| Compound | Symmetry | Case | Theory | Remark | Result |
|---|---|---|---|---|---|
| alpha-quartz SiO2 | P3221 | N on O's site next to P on Si's site, charge +1, spin 1/2, about C1 symmetry, nucleus: Si with 3 O at 1.60 Å and 1 N at 1.75 Å, 1.75 Å from the atom with the most spin | r2SCAN on HSE06 geometries | - | spin density integrated over the atom's Voronoi cell -0.005 electrons |
| elemental silicon | - | Au$_\text{Si}$ center, charge 0, spin 1/2, about C1 symmetry, nucleus: Au with 4 Si at 2.38 to 2.44 Å, part of the defect, 2.44 Å from the atom with the most spin | PBEsol on HSE06 geometries | not the lowest state that a search found; the ground state is unsure | spin density integrated over the atom's Voronoi cell 0.141 electrons |
| 4H-carborundum | - | Zn$_\text{Si}$ center, 4H polytype, charge +1, spin 3/2, on the hexagonal site of Si, about C3v symmetry, nucleus: Si with 4 C at 1.87 to 1.89 Å, 1.87 Å from the atom with the most spin, mean of 6 alike | HSE06 | - | spin density integrated over the atom's Voronoi cell 0.007 electrons; net s-electron spin within the atom's projector augmented-wave sphere -0.003 electrons; N$_{p}$↑ − N$_{p}$↓ in the atom's PAW sphere -0.002 electrons; d contribution to the site's PAW-sphere spin magnetisation 0.010 electrons |
| zinc-blende Si$_{0.5}$Ge$_{0.5}$ | - | v$_\text{Si}$–C$_\text{Si}$ center, an ordered alloy, charge -1, spin 1/2, about Cs symmetry, nucleus: Ge with 1 C at 2.09 Å and 2 Si at 2.50 to 2.51 Å, 3.53 Å from the atom with the most spin | PBEsol on HSE06 geometries | the ground state is unsure; may be spin-contaminated | spin density integrated over the atom's Voronoi cell -0.011 electrons |
| sinoite (disilicon dinitride oxide) | - | H$_\text{i}$–B$_\text{Si}$ center, charge +1, spin 1/2, about C1 symmetry, nucleus: Si with 1 O at 1.61 Å and 3 N at 1.70 to 1.82 Å, 1.82 Å from the atom with the most spin | PBEsol on HSE06 geometries | - | spin density integrated over the atom's Voronoi cell -0.001 electrons |
| ordered Hf$_{0.5}$Zr$_{0.5}$O$_{2}$ | Pc | Ti$_\text{Hf}$ center, polar orthorhombic phase, Hf and Zr in alternate (001) planes, charge -2, spin 1, about C1 symmetry, nucleus: Hf with 7 O at 2.06 to 2.23 Å, 3.46 Å from the atom with the most spin | PBEsol on HSE06 geometries | - | spin density integrated over the atom's Voronoi cell 0.017 electrons |
| gallium(III) nitride | - | Ti$_\text{i}$ center, charge +2, spin 1, about C3v symmetry, nucleus: Ga with 4 N at 1.90 to 2.03 Å and 1 Ti at 2.65 Å, 2.65 Å from the atom with the most spin, mean of 3 alike | r2SCAN on HSE06 geometries | - | spin density integrated over the atom's Voronoi cell 0.012 electrons |
| β-trisilicon tetranitride | - | Al$_\text{Si}$ center, charge 0, spin 1/2, about Cs symmetry, nucleus: Si with 4 N at 1.73 to 1.74 Å, 3.36 Å from the atom with the most spin, mean of 4 alike | DD-PBE0 on HSE06 geometries | - | spin density integrated over the atom's Voronoi cell 0.000 electrons |
| theta-Al2O3 | C2/m | vacancy of Al, charge -1, spin 1, on the Al site with 4 O at a mean 1.77 Å, about C2h symmetry, nucleus: Al with 4 O at 1.73 to 1.80 Å, 3.2 Å from the atom with the most spin, mean of 2 alike | r2SCAN on HSE06 geometries | - | spin density integrated over the atom's Voronoi cell -0.001 electrons |
| hafnium dioxide | Pca2$_{1}$ | v$_\text{O}$–v$_\text{Hf}$ center, charge -1, spin 1/2, on the O site with 3 Hf at a mean 2.10 Å, about C1 symmetry, nucleus: Hf with 7 O at 2.08 to 2.23 Å, 2.08 Å from the atom with the most spin | PBEsol on HSE06 geometries | this charge is never the stable one; the electron may be partly the host's own | spin density integrated over the atom's Voronoi cell -0.003 electrons |
| hafnium orthosilicate | I4$_{1}$/amd | v$_\text{O}$ center, charge +1, spin 1/2, about Cs symmetry, nucleus: Hf with 8 O at 2.09 to 2.27 Å, 3.65 Å from the atom with the most spin | r2SCAN on HSE06 geometries | this charge is never the stable one | spin density integrated over the atom's Voronoi cell 0.010 electrons |
| indium gallium zinc oxide | P2/m | v$_\text{Zn}$–Hf$_\text{In}$ center, Ga and Zn ordered in rows, charge 0, spin 1/2, on the In site with 6 O at a mean 2.19 Å, about C1 symmetry, nucleus: In with 6 O at 2.11 to 2.24 Å, 4.75 Å from the atom with the most spin | DD-PBE0 on HSE06 geometries | this charge is never the stable one | spin density integrated over the atom's Voronoi cell 0.000 electrons |